{"formula": "reaction Cu(CH3CH(CH2)CH3)* → Cu* + CH3CH(CH2)CH3* on Al/Cu-terminated η2-CuAl(001) (axes b < c < a)", "xc": "harmonic transition-state theory on rev-vdW-DF2", "remark": "this method missed its lab check on barriers", "log10 of the forward rate constant in s⁻¹ (200 °C)": 4.9, "log10 of the forward rate constant in s⁻¹ (300 °C)": 6.2, "log10 of the forward rate constant in s⁻¹ (400 °C)": 7.1, "log10 of the backward rate constant in s⁻¹ (300 °C, per site at unit coverages)": 6.5}
{"formula": "hydroxylated (0001) surface of α-Al2O3 with a bridging OH density of 15.3 nm⁻²", "case": "C atom (in a molecule with no bond to the surface; bonded to O and Ru; one of 3 alike) of intact adsorbed tricarbonyl(1,3-cyclohexadiene)ruthenium, coverage 0.73 × 10¹⁴ cm⁻²", "xc": "r2SCAN ΔSCF on r2SCAN+rVV10 geometries", "remark": "not checked against measurements", "initial-state part of the C 1s shift (relative to C bonded to O and Ru in gaseous Ru(chd)(CO)3) [eV]": -0.12}
{"formula": "wurtzite ZnO", "sg": "P63mc", "case": "Ag on Zn's site next to Al on Zn's site, charge 0, C1 symmetry, atom: the defect's Al, with 4 O as neighbours", "xc": "r²SCAN", "single-atom (Einstein) wavenumber (stiffest axis, with all other atoms held) [cm-1]": 544, "single-atom (Einstein) wavenumber (middle axis, with all other atoms held) [cm-1]": 494, "single-atom (Einstein) wavenumber (softest axis, with all other atoms held) [cm-1]": 487}
{"formula": "reaction Co(acac)3(g) + 2/3 Si3H8(g) → CoSi2(s) + 3 CH3CCH(g) + 6 CO(g) + 43/6 H2(g)", "case": "acac: acetylacetonate", "xc": "optB88-vdW//rev-vdW-DF2", "remark": "this method missed its lab check, putting depositions too far uphill", "electronic reaction energy [eV]": 13.19, "reaction free energy with each gas at 1 bar (200 °C) [eV]": 1.39, "reaction free energy with each gas at 1 bar (300 °C) [eV]": -0.70, "reaction free energy with each gas at 1 bar (400 °C) [eV]": -2.79}
{"formula": "(101) surface of α-cristobalite SiO2 with 4.9 Q³ silanols per nm²", "case": "reaction O-InMe2* + MeNH2 → O-InMe(NHMe)* + CH4 (co-reactant's ligand exchange; following O-H* + InMe3 → O-InMe2* + CH4; the grafted In is bonded to one O and one OH of the surface), 1.63 nm² supercell", "xc": "r2SCAN+rVV10", "highest occupied level of the slab (before the step, relative to vacuum) [eV]": -6.59, "lowest unoccupied level of the slab (before the step, relative to vacuum) [eV]": -1.41, "change in the cell's outward dipole (at the transition state, from the surface before the step) [e Å]": 0.57}
{"formula": "zinc-blende CdTe", "sg": "F-43m", "case": "As on Te's site next to Cl on Te's site, charge 0, Cs symmetry, atom: the defect's Cl, with 3 Cd as neighbours", "xc": "RPBE at r2SCAN's lattice", "remark": "the structure may be metastable in r2SCAN", "single-atom (Einstein) wavenumber (stiffest axis, with all other atoms held, 64-site cell, one k-point) [cm-1]": 122}
{"formula": "(010)-oriented β-Ga2O3 with a hydroxylated surface, 5.8 terminal and 5.8 bridge-bonded OH per nm²", "case": "reaction OH* + phenol → OPh* + H2O (surface group's replacement), 1.37 nm² surface cell", "xc": "transition-state theory on HSE06-D3(BJ)//r2SCAN+rVV10", "remark": "not checked against measurements; the barrier may be largely the molecule's release from another site; the products lie above the transition state", "log10 of the rate constant of crossing the barrier in s⁻¹ (from the adsorbed state, 100 °C)": 6.4, "log10 of the rate constant of crossing the barrier in s⁻¹ (from the adsorbed state, 200 °C)": 7.8, "log10 of the rate constant of crossing the barrier in s⁻¹ (from the adsorbed state, 300 °C)": 8.7, "log10 of the rate constant of crossing the barrier in s⁻¹ (from the adsorbed state, 400 °C)": 9.3}
{"formula": "palladium monosilicide", "sg": "Pnma, No. 62", "case": "freestanding 0.84-nm-thick (100)-oriented thin film, [010] transport at 300 K, 12 atomic layers, two Si-terminated surfaces with an as-cut outer Si–Pd interlayer distance of 0.97 Å", "xc": "PBEsol on rescaled r2SCAN geometries", "remark": "not checked against measurements", "ballistic conductance per width (Fermi level shifted by -0.2 eV) [G₀/nm]": 5.99, "ballistic conductance per width (Fermi level shifted by -0.1 eV) [G₀/nm]": 5.47, "ballistic conductance per width (Fermi level shifted by +0.1 eV) [G₀/nm]": 5.54, "ballistic conductance per width (Fermi level shifted by +0.2 eV) [G₀/nm]": 5.20}
{"formula": "clean TiN(100)", "case": "ordered monolayer of the sulfonic acid C8H18O3S (R-SO3H → RSO3* + ½ H2, R = octyl), coverage 3.2 molecules nm⁻², 2 per surface cell", "xc": "rev-vdW-DF2", "remark": "this kind of calculation missed its lab check; such changes were mostly too negative", "change in work function on coating [eV]": 0.41}
{"formula": "amorphous In-Ga oxide (In:Ga = 1:5)", "case": "In atom (with a share of the trapped electrons; neighbours O at 2.09, 2.20 and 2.21 Å; nearest metal In at 2.80 Å; 2.71 Å from the defect) at interstitial H (charge -1; as a hydroxyl; nearest metals Ga at 2.3 Å, Ga at 2.6 Å, In at 2.7 Å, Ga at 2.8 Å and Ga at 3.1 Å)", "xc": "HSE06 ΔSCF on r2SCAN geometries", "remark": "not checked against measurements; a learned potential made the glass; metals trap two of the electrons, and in HSE06 such forms are almost never as stable as charge +1; without the cell's charged background, about 0.2 eV higher per unit of positive charge", "core-level In 3d binding-energy shift (relative to its element's mean in the defect-free film) [eV]": -0.64}
{"formula": "rhombohedral perovskite LAO", "case": "W on the La site (WLa), best-case growth conditions for incorporation, μ_W = 0 eV and μ_La = -4.83 eV with the elemental standard states as zero", "xc": "r2SCAN with HSE06 band edges", "remark": "not checked against measurements", "formation energy with Fermi level in mid gap [eV]": 3.29}
{"formula": "clean GaN(10-10) slab", "case": "band of the antisymmetric Ga-N stretch of N bonded to three Ga and Hf (the 2nd highest in wavenumber of 3 such; 2 modes per cell) at the reacting site after the step Hf(NMe2)4 → Hf(NMe2)3* + NMe2*, cell area 1.0 nm²", "xc": "r2SCAN+rVV10", "remark": "not checked against measurements; the product may have lower forms", "infrared intensity (per cell, field normal to the surface) [km/mol]": 7.1}
{"formula": "bare hexagonal La2O3(0001)", "case": "reaction LaCl3* + pyridine(g) → LaCl3(py)* (py = pyridine) at a top La atom (originally bonded to 6 O), 1.20 nm² cell", "xc": "ωB97M-V//r2SCAN+rVV10", "remark": "not checked against measurements; a state may be metastable", "reaction energy of the ligand's uptake [eV]": -0.48}
{"formula": "gas-phase dissociative ionization e⁻ + Cr(CO)5(CNMe) → Cr(CO)5⁺ + CNMe + 2 e⁻", "case": "CNMe: methyl isocyanide", "xc": "ωB97M-V//ωB97X-D3(BJ)", "remark": "far from the other functionals; the double hybrid and the other functionals disagree; a ground state's spin is unsure", "thermochemical threshold energy at 0 K [eV]": 9.25}
{"formula": "bare Rh(111) surface", "case": "ordered monolayer of the thiol C6H6S (R-SH → RS* + ½ H2, R = phenyl), coverage 4.02 molecules nm⁻², 2 per surface cell", "xc": "r2SCAN+rVV10 on rev-vdW-DF2 geometries", "remark": "this kind of calculation missed its lab check; such changes were mostly too negative; a ring has leant over, and binds through its carbons", "change in work function on coating [eV]": -1.85}
{"formula": "a-In–Ga–Zn–O with cation ratio In:Ga:Zn = 2:3:1", "case": "In atom (neighbours O at 2.04, 2.07, 2.10 and 2.41 Å; nearest metal Zn at 2.93 Å; 1.41 Å from the defect) at an O vacancy (charge +1; the missing O was bonded to 1 In and 2 Ga; nearest metals In at 1.4 Å, Ga at 2.0 Å, Ga at 2.4 Å, In at 3.3 Å and Zn at 3.5 Å)", "xc": "HSE06 on r2SCAN geometries", "remark": "a learned potential made the glass; this form is never the stable one in HSE06", "net s spin on the atom (in its PAW sphere) [electrons]": 0.049, "net p spin on the atom (in its PAW sphere) [electrons]": 0.049, "net d spin on the atom (in its PAW sphere) [electrons]": 0.013}
{"formula": "amorphous Ga-Zn oxide (Ga:Zn = 1:1)", "case": "Ga atom (with a share of the trapped electrons; neighbours O at 1.87, 1.90 and 1.92 Å; nearest metal Zn at 2.32 Å; 4.51 Å from the defect) at interstitial H (charge -1; as a hydroxyl; nearest metals Zn at 2.3 Å, Zn at 2.4 Å, Ga at 2.6 Å, Zn at 2.9 Å and Ga at 2.9 Å)", "xc": "r2SCAN ΔSCF", "remark": "not checked against measurements; a learned potential made the glass; metals trap two of the electrons; includes a lasting rearrangement of the glass; without the cell's charged background, about 0.2 eV higher per unit of positive charge", "core-level Ga 2p binding-energy shift (relative to its element's mean in the defect-free film) [eV]": -0.45}
{"formula": "non-crystalline In-Zn oxide of metal composition In:Zn = 1:5", "case": "O atom (bonded to 1 In and 3 Zn; 2.69 Å from the defect) at an O vacancy (charge +2; the missing O was bonded to 1 In and 3 Zn; nearest metals Zn at 2.4 Å, Zn at 2.5 Å, Zn at 2.7 Å, Zn at 3.1 Å and In at 3.1 Å)", "xc": "r²SCAN", "remark": "such values missed their lab check; a learned potential made the glass; includes a lasting rearrangement of the glass", "quadrupole coupling C_Q of ¹⁷O [MHz]": -2.10, "field-gradient asymmetry η": 0.39}
{"formula": "gas-phase reaction WCl2(NMe2)4 → WCl2(NMe2)3 + NMe2", "xc": "a collision-limit estimate on PBE0-D3(BJ)", "remark": "not checked against measurements", "log10 of an upper bound on the high-pressure rate constant in s⁻¹ (200 °C)": 2.0, "log10 of an upper bound on the high-pressure rate constant in s⁻¹ (300 °C)": 5.2}
{"formula": "diamond cubic silicon", "case": "substitutional Au impurity neighboring Na in an interstitial position (Au_Si–Na_i), charge -1, spin 1/2, about C1 symmetry, nucleus: Si with 4 Si at 2.36 to 2.37 Å, 3.84 Å from the atom with the most spin", "xc": "PBEsol on HSE06 geometries", "net spin on the atom (in its Voronoi cell) [electrons]": 0.031}
{"formula": "an As vacancy near the interface of pseudomorphic Al0.25Ga0.75As on GaAs(001)", "case": "0.7 Å into the GaAs from interface 1, at a site bonded to 4 Ga", "xc": "r²SCAN", "remark": "one site in one model; shallow levels aren't counted; the defect moves or rebonds away from this site", "stable charge with the Fermi level at the VBM of GaAs [e]": 1, "stable charge with the Fermi level at the CBM of GaAs [e]": -3}
{"formula": "a-In–Ga–Zn–O with cation ratio In:Ga:Zn = 2:1:3", "case": "Zn atom (bonded to 4 O; 3.30 Å from the defect) at an O vacancy holding one H (charge +1; as H on metal; the missing O was bonded to 1 In and 2 Zn; nearest metals Zn at 1.8 Å, In at 2.0 Å, Zn at 2.6 Å, Zn at 3.4 Å and Zn at 3.4 Å)", "xc": "r²SCAN", "remark": "not checked against measurements; a learned potential made the glass; without the cell's charged background, about 0.2 eV higher per unit of positive charge; with the core hole its sign may differ", "initial-state Zn 1s binding-energy shift (relative to its element's mean in the defect-free film) [eV]": 0.39, "initial-state Zn 1s binding-energy shift (relative to the same atom without the defect) [eV]": 0.08}
{"formula": "non-crystalline In-Zn oxide of metal composition In:Zn = 2:1", "case": "O atom (bonded to 1 In and 2 Zn; 3.54 Å from the defect) at interstitial H (charge -1; as a hydroxyl; nearest metals In at 2.2 Å, In at 2.5 Å, Zn at 2.5 Å, In at 2.9 Å and Zn at 3.2 Å)", "xc": "r²SCAN", "remark": "not checked against measurements; a learned potential made the glass; it may ionize in a larger cell; metals trap two of the electrons, and in HSE06 such forms are almost never as stable as charge +1; without the cell's charged background, about 0.2 eV higher per unit of positive charge; with the core hole its sign may differ", "initial-state O 1s binding-energy shift (relative to its element's mean in the defect-free film) [eV]": -0.73, "initial-state O 1s binding-energy shift (relative to the same atom without the defect) [eV]": 0.08}
{"formula": "wet-etch reaction in which liquid water breaks the Si-Si bond of silicon modeled as a Si(SiH3)F2-SiH3 cluster", "case": "1 extra explicit H2O, pure water with no added etchant, direct, adduct-free", "xc": "DLPNO-CCSD(T)/CBS//B3LYP-D4 plus ωB97M-V/SMD solvation", "remark": "this method missed its lab check", "Gibbs energy of the reactant complex relative to the separated reactants (25 °C) [kJ/mol]": 22.9, "Gibbs energy of the transition state relative to the separated reactants (Si-O forms, Si-Si breaks and H transfer, 25 °C) [kJ/mol]": 121.4, "Gibbs energy of the product complex relative to the separated reactants (25 °C) [kJ/mol]": -99.7}
{"formula": "the reaction Si2Cl6* → SiCl2SiCl3* + Cl* on Si-terminated TaSi2(10-12) precovered with 6.5 CH3O per nm²", "case": "1.53 nm² cell", "xc": "harmonic transition-state theory on optB88-vdW//rev-vdW-DF2", "remark": "the same calculation in rev-vdW-DF2 missed its lab check on clean surfaces' barriers; the surface itself rearranges; the barrier may be too low, as DFT didn't follow the whole path; may be too fast, as any rise to the separated fragments isn't counted", "log10 of the forward rate constant in s⁻¹ (200 °C)": 1.2, "log10 of the forward rate constant in s⁻¹ (300 °C)": 3.3, "log10 of the forward rate constant in s⁻¹ (400 °C)": 4.8, "log10 of the reaction probability per collision from the gas (300 °C, if the layer doesn't block it)": -9.0}
{"formula": "ordered Hf0.5Zr0.5O2", "sg": "Pc, No. 7", "case": "Sc on the Hf site neighboring H in an interstitial position (Sc_Hf–H_i), polar orthorhombic phase, Hf and Zr in alternate (001) planes, charge -1, spin 1/2, about C1 symmetry, nucleus: Sc with 7 O at 2.10 to 2.32 Å and 1 H at 2.36 Å, part of the defect, 3.77 Å from the atom with the most spin", "xc": "PBEsol on HSE06 geometries", "remark": "transition-metal guests' couplings missed their lab check; this charge is never the stable one", "isotropic ⁴⁵Sc hyperfine coupling a [MHz]": -2.99, "axial ⁴⁵Sc hyperfine coupling b (A∥ = a + 2b) [MHz]": -0.45}
{"formula": "vanadium nitride", "sg": "P-6m2, No. 187", "case": "interstitial Au (Au_i) diffusion", "xc": "optB86b-vdW on r2SCAN geometries", "remark": "not checked against measurements", "migration barrier (within the (001) plane) [eV]": 1.33, "migration barrier (in all three dimensions) [eV]": 1.47, "solution energy at the highest saddle (against bulk Au) [eV]": 16.76}
{"formula": "bare AlN(000-1)-2×2 surface with Al adatoms", "case": "neutral B atom on Al's site, 1.00 nm² surface cell", "xc": "r2SCAN+rVV10", "mean length of the B atom's bonds to the host (in an adatom's place) [Å]": 1.86, "mean length of the B atom's bonds to the host (in the second atomic layer) [Å]": 1.69, "mean length of the B atom's bonds to the host (in the fourth atomic layer) [Å]": 1.67, "mean length of the B atom's bonds to the host (in the sixth atomic layer) [Å]": 1.67}
{"formula": "bare Pd(111) surface", "case": "ordered monolayer of the carboxylic acid C5H10O2 (R-COOH → RCOO* + ½ H2, R = butyl)", "xc": "rev-vdW-DF2", "remark": "this kind of calculation missed its lab check; r2SCAN+rVV10's magnetism here may be an artefact", "packing density with the lowest energy per molecule (out of 3.81, 4.36 and 5.09) [molecules/nm²]": 4.36}
{"formula": "vacant O site near the interface of (001)-oriented monoclinic ZrO2 on amorphous SiO2", "case": "distance from interface 2 into m-ZrO2: 2.6 Å, site bonded to 4 zirconium atoms", "xc": "HSE", "remark": "one site in one model; this method missed its lab check", "transition level above valence band of amorphous SiO2 (+1/0) [eV]": 4.57, "transition level below conduction band of amorphous SiO2 (+1/0) [eV]": 2.90}
{"formula": "Zr interstitial in a-Ti47N33O20", "case": "seeded in the largest open-volume sites and relaxed, site-averaged", "xc": "r²SCAN", "remark": "a learned potential made the glass", "Bader charge of Zr (at the easiest hop's saddle) [e]": 2.06, "Bader volume of Zr (at the easiest hop's saddle) [Å³]": 12.9, "magnetic moment of Zr (at the easiest hop's saddle) [μB]": 0, "distance from Zr to its nearest atom (at the easiest hop's saddle) [Å]": 2.06}
{"formula": "2H-aluminum nitride", "case": "Mg on the Al site neighboring Ti on the Al site (MgAl–TiAl), charge +1, spin 1/2, about Cs symmetry, nucleus: Mg with 4 N at 1.98 to 2.21 Å, part of the defect, 2.21 Å from the atom with the most spin", "xc": "HSE", "remark": "the isotropic part lacks core polarization", "principal ²⁵Mg hyperfine value (smallest in size) [MHz]": 4.35, "principal ²⁵Mg hyperfine value (middle in size) [MHz]": 10.6, "principal ²⁵Mg hyperfine value (largest in size) [MHz]": 10.6}